Calculated properties

IrRhCoAl3 (P4mm), (110) surface, 4.2 Å film
functional: PBEsol
E_surf: 2.4 J/m²

sodium tricyanomethanide (P-1, no. 2), B replacing C (BC) (site 2 of 4), 12.5% B
functional: LDA
remark: doubtful
total spin moment ms of the cell: 0.158 Bohr magnetons
largest local spin magnetic moment μ_spin: 0.065 Bohr magnetons

MgCd2Zn5O8 (Pm), neutral Zn vacancy (site 2 of 5), 32-atom cell, from the pure elements
functional: PET-OMat-S+D3(BJ) (machine-learned potential)
formation energy E_f: 5.3 eV

YRh2Ga2(100) slab (P4/nmm, no. 129), 4.2 Å film
functional: HISS
E_vac − EF: 4.1 eV

Co2AlSi2 (P-3m1)
functional: HSE06
density of electronic states g(E) within roughly 0.4 eV on either side of the Fermi level: 0.229 states/eV per atom

ordered PbSe0.5Te0.5(100) slab (Pmn21, no. 31), 9.1 Å film
functional: WC
electron affinity: 3.8 eV

Ca2Pd3RhGe2P2 (C2, no. 5)
functional: r2SCAN
mean Rh–neighbor distance (4 nearest neighbors): 2.425 Å
mean Pd–neighbor distance (4 nearest neighbors): 2.486 Å

RbNa2NiO2 (I4/mmm)
functional: PBEsol
density of electronic states g(E) within roughly 0.2 eV on either side of the Fermi level: 0.778 states/eV per atom
spin polarization near the Fermi level: -100 %
largest local spin magnetic moment μ_spin: 0.737 Bohr magnetons